DFT results

compound, symmetry, system, functional, remark, result
C2GeSi7, "R3m, #160", -, HSE06 hybrid DFT, -, DOS within ~0.2 eV of E_F 0.068 states/eV per atom
LuNaO2, "P63/mmc, #194", -, HSE06+BSE, -, n_BSE(589 nm) 1.993
SbSeCl, "P3m1, #156", -, HSE06+D3, -, unit cell dimension a 3.976 Å; lattice parameter c 6.254 Å; density 4.580 g/cc; average distance from each atom to its closest neighbor 2.791 Å; mean separation ⟨d⟩ between chlorine and its 3 closest neighbors 2.859 Å
PdLaCa, "Cmcm, #63", -, optB86b-vdW, -, DOS within ~0.2 eV of E_F 0.885 states/eV per atom
Mg4HgS2Se3, R3m, -, r2SCAN meta-GGA, -, electron band mass 0.19 mₑ
KRbIn2As2O, Cm, +2.25% shear strain between [010] and [100], HSE06 hybrid DFT, -, average distance from each atom to its closest neighbor 2.524 Å; minimum first-shell coordination distance d_min of K 2.945 Å; longest K–X distance (X = first-shell neighbor) 2.947 Å
Pb3SnC2Ge2, "Pmm2, #25", "(001) biaxial strain, ε = -0.8%", HSE06 hybrid DFT, -, DOS within ~0.2 eV of E_F 0.210 states/eV per atom; ΔE vs. the undeformed cell 1.040 meV atom⁻¹; ⟨σ_∥⟩ (tension positive) -0.900 GPa
TiZr2Pb3O9, "P3m1, #156", -, GGA-PBEsol, -, volume 14 Å^3/atom
Al3CuRuPt, "Pmm2, #25", -, GGA-PBEsol, -, DOS within ~0.2 eV of E_F 0.581 states/eV per atom; G_VRH 39.62 GPa; Young's modulus E in the Hill approximation 108.8 GPa; direction-averaged Drude plasma frequency 4.192 eV; (ρλ)_avg over directions 13.54 10⁻¹⁶ Ω m²; Poisson's ratio (Hill) 0.373
LaFeGe3, I4mm, -2.25% biaxial strain in the (001) plane, GGA-PBEsol, without LO-TO splitting, maximum zone-center phonon frequency (no LO-TO splitting) 323 cm-1
InZrSe, "P4/nmm, #129", -, HSE06 hybrid DFT, -, min. optical phonon freq. at Γ (imag. as negative) 39.94 cm-1
Zn2RuGe, "P63/mmc, #194", -, GGA-PBEsol, -, calculated electronic band gap 0.0 eV
TiSnTe4, "P2/m, #10", pressure: 1.5 GPa, optB88-vdW, -, min. optical phonon freq. at Γ (imag. as negative) 48.67 cm-1
PdSbAs, "Pmn21, #31", "(001) biaxial strain, ε = +0.8%", r2SCAN+SOC, -, calculated electronic band gap 0.0 eV
LaY3TeSe3At4, Cm, -, PET-MAD-S 1.6+D3(BJ) (machine-learned potential), -, volume 37 Å^3/atom
TaZr2C2, "C2/c, #15", lattice parameters set to Ti2TaC2 values, r2SCAN meta-GGA, -, λ 0.391; electron mean free path λ (300 K) 7.378 nm
GaCsAsH, "P3m1, #156", -, PBE0, -, calculated minimum direct band gap 2.305 eV
Al2SrO4, "C2, #5", "(010) biaxial strain, ε = +1.5%", r2SCAN meta-GGA, -, ΔE vs. the undeformed cell 2.812 meV atom⁻¹; ⟨σ_∥⟩ (tension positive) 2.153 GPa
Au6PdIn, "I4/mmm, #139", -, GGA-PBEsol, -, E_f -0.2 eV/atom
Nb2WMoC4, Cm, -, GGA-PBEsol, without LO-TO splitting, maximum zone-center phonon frequency (no LO-TO splitting) 656 cm-1
ZrBaP2O8, "P-3m1, #164", -, r2SCAN+D3(BJ), -, static relative permittivity 12
Al5P3As2, "C2, #5", -, HSE06 hybrid DFT, -, calculated minimum direct band gap 2.609 eV
BeMg3Te4, P-43m, -, r2SCAN meta-GGA, -, density 3.998 g/cc; average distance from each atom to its closest neighbor 2.612 Å; unit cell dimension a 6.266 Å; mean separation ⟨d⟩ between magnesium and its 4 closest neighbors 2.790 Å
Sn7Se5Te2, "R-3m, #166", under +4.5% shear between [11-20] and [0001], HISS, -, calculated electronic band gap 0.0 eV